Ca-Ag compound CaAg₅ in #216 | PBEsol | volume per atom: 19.2 A^3/atom
Pt-Cu compound PtCu₃ in #221, at 3 GPa | EAM (force field) | volume per atom: 11.6 A^3/atom